Computed values

With r2SCAN-D4/SMD//B3LYP-D4 with no outer waters, we obtain for the aqueous conversion of [Ga(CHN4)(H2O)5]²⁺ (octahedral, singlet, ligand bound by 1 ring N) to [Ga(CH2N4)(OH)(H2O)4]²⁺ (octahedral, singlet, ligand bound by 1 ring N, protonated at ring N) (balanced by liquid water; ligand, in any protonation state: tetrazolate) (remark: not checked against measurements) a standard Gibbs energy change at 25 °C of -1.0 kJ/mol.
Calculations on the reaction O-H* + Ru(EtCp)2 → O-Ru(EtCp)* + EtCpH (Ru(EtCp)2 = bis(ethylcyclopentadienyl)ruthenium) at a full inhibitor layer of butylphosphonic acid (bound by BuPO3H2 + OH* → PC4H10O3* + H2O; 5.4 per nm²) on amorphous Al2O3 film surface with an areal OH density of 7.2/nm² (1.11 nm² supercell) with rev-vdW-DF2//r2SCAN+rVV10 (remark: not checked against measurements; from a constrained structure, not a true saddle; one patch of a glass that a learned potential made; the reference layer relaxed to a lower form; the slab has a lower form) yield a transition-state energy (relative to the separated reactants) of 12.08 eV, an activation barrier (from the adsorbed state) of 12.75 eV and a shift of the transition-state energy by the inhibitor (inhibited less uninhibited surface, each at its best site) of 11.14 eV.
Calculations on the Σ33 [1-10](441) symmetrical tilt grain boundary in body-centered cubic tantalum with r²SCAN (remark: may depend on the cell's size) yield a radius of the largest interstitial hole, to the nearest nucleus of 2.19 Å.
With ωB97M-V//r2SCAN+rVV10 with a CCSD(T) cluster correction, we obtain for the reaction C2H2(g) → C2H2* (addition to dangling bonds; one C atom bonds to each site) at the two atoms of one dimer (bare Ge and bare Ge) on Cl/Si(001)-(2×1), Cl-covered everywhere but the reaction site (2.36 nm² surface cell) (remark: not checked against measurements) an adsorption energy before reaction (negative if bound) of -0.71 eV and a reaction energy (from the separated reactants to the product) of -2.22 eV.
With PBE0-D3(BJ) on r2SCAN+rVV10 geometries, we obtain for one NH3 molecule in borophosphosilicate glass with a 3:2:14 molar ratio of boron to phosphorus to silicon (model composition Si28B6P4O75) (lowest-energy site in one cell, centered 2.27 Å from the nearest atom of the pristine glass, shortest contact N–B 1.67 Å) (remark: not checked against measurements; the glass is a bond-switching model) a solution energy (from the free gas, negative if bound) of -0.99 eV.
Calculations on SiFCH3* dissociation to SiCH3* + F* at the (110) surface of molybdenum with RPBE//rev-vdW-DF2 yield an activation barrier from the adsorbed reactant of 0.10 eV.
Calculations on the reaction N-H* + AlCl3 → N-AlCl2* + HCl (first ligand exchange) on β-Si3N4(0001) with 6.0 NH2 and 6.0 NH per nm² (1.50 nm² cell) with HSE06-D3(BJ)//r2SCAN+rVV10 (remark: r2SCAN+rVV10 missed its lab check on barriers; the saddle may be that of another motion) yield an activation barrier (from the adsorbed state) of 1.39 eV, a transition-state energy (relative to the separated reactants) of -1.17 eV, a reverse barrier (from an intermediate) of 0.29 eV and an overall barrier (largest rise from any state to a later one, desorption included) of 1.76 eV.
Calculations on Sc in place of Al paired with O in place of N at the 180° domain wall on (21-30) in wurtzite AlN (an IDB* with a kink every 2½ cells, whose step moves those kinks, charge +1, defect at (0.333, 0.667, 0) and (0.333, 0.667, 0.5) of the non-polar parent's cell, one defect per 82 Å² of wall) with r2SCAN on r2SCAN+rVV10 geometries (remark: not checked against measurements; uncorrected for its images' field, which can attract the wall) yield a binding energy to the wall (positive if they attract) of 0.139 eV and a size of its energy difference between the two domains of 0.295 eV.
With PBEsol on HSE06 geometries, we obtain for an O vacancy with added 2 H (charge +2; 1.0 Å into the amorphous SiO2 from the interface; nearest its centre are H at 1.3 Å, Si at 1.6 Å and O at 1.8 Å) in a stack of a-SiO2/a-InGaZnO4 stack (remark: atoms' shifts narrowly missed their lab check; one small model of the interface; includes a wider rearrangement of the stack) an initial-state Zn 2p binding-energy shift caused by the defect (one atom 3.5 Å from the defect's centre) of 0.16 eV, an initial-state O 1s binding-energy shift caused by the defect (one atom 3.6 Å from the defect's centre) of 0.42 eV, an initial-state Ga 2p binding-energy shift caused by the defect (one atom 3.8 Å from the defect's centre) of 0.47 eV, an initial-state O 1s binding-energy shift caused by the defect (one atom 4.0 Å from the defect's centre) of 1.10 eV, an initial-state O 1s binding-energy shift caused by the defect (one atom 4.5 Å from the defect's centre) of 0.52 eV and an initial-state In 3d binding-energy shift caused by the defect (one atom 4.7 Å from the defect's centre) of 0.50 eV.
Calculations on tetragonal (P42/nmc) HfO2:Sm with Sm at a cation-site fraction of 18.8% and compensating V_O at an O-site fraction of 4.69% (zero pressure, one Hf26Sm6O61 SQS) with GGA-PBEsol (remark: not checked against measurements; the tetragonal cell is distorted, and is tetragonal only on average; nearer to cubic than to tetragonal) yield a shortest edge of the pseudocubic cell of 5.136 Å, a middle edge of the pseudocubic cell of 5.137 Å and a longest edge of the pseudocubic cell of 5.141 Å.
With RPBE//rev-vdW-DF2, we obtain for the decomposition of adsorbed BH2N(C(CH3)(NCH(CH3)2))(CH(CH3)2) to adsorbed BHN(C(CH3)(NCH(CH3)2))(CH(CH3)2) and adsorbed H on Co(0001) (remark: the reactant is unbound in this method, so this means little) an activation barrier from the adsorbed reactant of 0.87 eV.
With r2SCAN-D4//ωB97X-D3(BJ), we obtain for the gas-phase dissociation SiCl2(OiPr) → SiCl(OiPr) + Cl (remark: not checked against measurements) a bond dissociation energy at 0 K of 3.01 eV.
With GGA-PBEsol, we obtain for lanthanum-doped wurtzite GaN (33.3% of cation sites) ((0001) film, 0% biaxial strain, one Ga32La16N48 SQS, single-domain) (remark: the same calculation in r2SCAN+rVV10 missed its lab check) a piezoelectric constant d33,f of a clamped film (along its normal) of 5.70 pm/V.
With a collision-limit estimate on ωB97M-V//PBE0-D3(BJ), we obtain for the gas-phase reaction SnCl3(OMe) → SnCl2(OMe) + Cl (remark: not checked against measurements) a log10 of an upper bound on the high-pressure rate constant in s⁻¹ (200 °C) of -21.5, a log10 of an upper bound on the high-pressure rate constant in s⁻¹ (300 °C) of -14.8 and a log10 of an upper bound on the high-pressure rate constant in s⁻¹ (400 °C) of -10.0.
Calculations on a double tellurium vacancy on adjacent sites of one atomic plane in suspended monolayer 2H-WTe2 with dielectric-dependent range-separated hybrid r2SCAN yield a most stable charge with Fermi level in mid gap of 0.00 e, a highest stable charge of 1 e and a lowest stable charge of -2 e.
Calculations on the removal of one surface atom as WO3(g) on initially unpassivated tungsten (110) surface with oxygen adsorbed to an areal density of 14.2 atoms/nm² (0.85 nm² surface cell) with r2SCAN+rVV10 (remark: not checked against measurements; an upper bound) yield a removal energy (at the easiest site found, with any ligands taken from the surface) of 10.09 eV.
With r²SCAN, we obtain for an In atom (bonded to 6 O at 2.14 to 2.24 Å) in amorphous In-Ga-Zn-O (In:Ga:Zn = 2:1:1) (quenched sample no. 2, free of defects) (remark: such values missed their lab check, which had only other elements; a learned potential made the glass) a quadrupole coupling C_Q of ¹¹⁵In of 116 MHz and a field-gradient asymmetry η of 0.76.
Calculations on one He atom in a-Nb2O5 (most stable site in a single supercell, center 2.95 Å from the nearest unperturbed host atom, shortest guest–host distance d(He–O) = 2.95 Å, static) with r2SCAN+rVV10 (remark: a learned potential made the glass) yield a harmonic wavenumber of the guest with the glass held still (highest mode) of 130 cm-1 and a harmonic wavenumber of the guest with the glass held still (2nd highest mode) of 100 cm-1.
With HSE, we obtain for Co migration by the interstitial mechanism in C [Fd-3m] (path: the lowest for long-range travel, charge 0) (remark: a rival form or path lies close; the same calculation in r2SCAN missed its lab check) a migration volume (positive if pressure raises the barrier) of -0.7 Å³, a slope of the migration barrier with tensile biaxial strain in the (001) plane (minimum over orientations) of 7 meV/%, a slope of the migration barrier with tensile biaxial strain in the (001) plane (maximum over orientations) of 63 meV/%, a slope of the migration barrier with tensile strain under uniaxial stress along [110] (minimum over orientations) of -239 meV/% and a slope of the migration barrier with tensile strain under uniaxial stress along [110] (maximum over orientations) of 246 meV/%.
With transition-state theory on HSE06-D3(BJ)//r2SCAN+rVV10 with a CCSD(T) cluster correction, we obtain for the reaction O-SiH(NMe2)2* + NH2 → O-SiH(NMe2)(NMeCH2)* + NH3 (hydrogen abstraction by a radical; following O-H* + SiH(NMe2)3 → O-SiH(NMe2)2* + HNMe2; the grafted Si is bonded to one O of the surface) on hydroxylated α-cristobalite SiO2(101) (single silanols, 4.9 OH/nm²) (1.63 nm² supercell) (remark: not checked against measurements; depends by tenths of an eV on whether the radical is hydrogen-bonded; depends on whether the radical takes a hydrogen bond) a log10 of the rate of crossing the barrier in s⁻¹ (from the gas at 1 Torr, per free site, 100 °C) of -0.8, a log10 of the rate of crossing the barrier in s⁻¹ (from the gas at 1 Torr, per free site, 200 °C) of 0.1, a log10 of the rate of crossing the barrier in s⁻¹ (from the gas at 1 Torr, per free site, 300 °C) of 0.6, a log10 of the rate of crossing the barrier in s⁻¹ (from the gas at 1 Torr, per free site, 400 °C) of 1.0, a log10 of the rate constant of crossing the barrier in s⁻¹ (from the adsorbed state, 100 °C) of 6.8 and a log10 of the rate constant of crossing the barrier in s⁻¹ (from the adsorbed state, 200 °C) of 8.0.
With r2SCAN on HSE06 geometries, we obtain for N_O in ferroelectric orthorhombic hafnium oxide (charge 0, spin 1/2, on the O site with 3 Hf at a mean 2.10 Å, about C1 symmetry, nucleus: O with 3 Hf at 2.03 to 2.14 Å, 2.81 Å from the atom with the most spin) (remark: the electron may be partly the host's own) a quadrupole coupling eQVzz/h of ¹⁷O of 1.83 MHz and a net spin on the atom (in its Voronoi cell) of 0.024 electrons.
With r2SCAN-D4//ωB97X-D3(BJ), we obtain for the gas-phase dissociative ionization e⁻ + Ru(EtCp)(CO)2 → Ru(CO)2⁺ + EtCp + 2 e⁻ (remark: not checked against measurements) a thermochemical threshold energy at 0 K of 11.62 eV.
With a collision-limit estimate on ωB97M-V//PBE0-D3(BJ), we obtain for the gas-phase reaction TaCl3(NMe2)2 → TaCl2(NMe2)2 + Cl (remark: not checked against measurements) a log10 of an upper bound on the high-pressure rate constant in s⁻¹ (200 °C) of -24.0, a log10 of an upper bound on the high-pressure rate constant in s⁻¹ (300 °C) of -16.9 and a log10 of an upper bound on the high-pressure rate constant in s⁻¹ (400 °C) of -12.0.
Calculations on (Mg, Mo)-codoped w-GaN with Mg on 12.5% and Mo on 4.17% of cation sites (zero pressure, one Ga40Mg6Mo2N48 SQS) with LDA (remark: not checked against measurements) yield a lattice constant a of 3.189 Å and a lattice constant c of 5.153 Å.